{"formula": "barium magnesium sulfide Ba2MgS3", "sg": "P-6, no. 174", "xc": "DFT (PBE)", "heat of formation [eV per atom]": -1.53}
{"formula": "molybdenum titanium nitride MoTiN", "sg": "Pmn2_1, no. 31", "xc": "PET-OMAD-S (machine-learned potential)", "heat of formation [eV per atom]": -1.09}
{"formula": "Pb3Se2Te", "sg": "Immm, no. 71", "xc": "DFT-LDA", "remark": "doubtful: it includes the strain energy of another functional's geometry", "heat of formation [eV per atom]": -0.45}
{"formula": "SiGe", "sg": "R-3m", "xc": "DFT (PBEsol)", "heat of formation [eV per atom]": 0.02}
{"formula": "ordered Sc0.8In0.2N", "sg": "C2/m, no. 12", "xc": "DFT (PBE)", "remark": "doubtful: it includes the strain energy of another functional's geometry", "heat of formation [eV per atom]": -1.45}
{"formula": "ordered NbSSe0.5Te0.5", "sg": "P3m1, no. 156", "xc": "PBE+D3(BJ)", "heat of formation [eV per atom]": -0.90}
{"formula": "chromium titanium hafnium nitride CrTi2HfN4", "sg": "P2/m, no. 10", "xc": "PET-OMat-S (machine-learned potential)", "heat of formation [eV per atom]": -1.42}
{"formula": "zinc tin nitride", "sg": "P3m1, no. 156", "xc": "DFT (PBEsol)", "heat of formation [eV per atom]": 0.04}
{"formula": "rubidium thallium iron fluoride Rb2TlFeF6", "sg": "Fm-3m, no. 225", "xc": "PBE+U", "heat of formation [eV per atom]": -2.73}
{"formula": "potassium lanthanum zirconium oxide KLaZr2O6", "sg": "Pmma, no. 51", "xc": "DFT-LDA", "remark": "doubtful: it includes the strain energy of another functional's geometry", "heat of formation [eV per atom]": -3.57}
{"formula": "lead strontium hafnium oxide PbSrHf2O6", "sg": "Pmm2, no. 25", "xc": "DFT (PBE)", "remark": "doubtful: it includes the strain energy of another functional's geometry", "heat of formation [eV per atom]": -2.99}
{"formula": "molybdenum rhenium telluride MoReTe4", "sg": "Cm, no. 8", "xc": "rev-vdW-DF2", "heat of formation [eV per atom]": -0.04}
{"formula": "cubic barium stannate", "sg": "Pm-3m, no. 221", "case": "Amm2 symmetry before relaxation", "xc": "DFT (PBEsol)", "heat of formation [eV per atom]": -2.31}
{"formula": "LiAuS2", "sg": "P1", "xc": "r2SCAN meta-GGA", "remark": "doubtful: it includes the strain energy of another functional's geometry", "heat of formation [eV per atom]": -0.48}
{"formula": "intermetallic Cu2CdPb", "sg": "Fm-3m, no. 225", "xc": "DFT (PBEsol)", "heat of formation [eV per atom]": 0.25}
{"formula": "PtIn2", "sg": "Fm-3m", "xc": "DFT (PBE)", "heat of formation [eV per atom]": -0.48}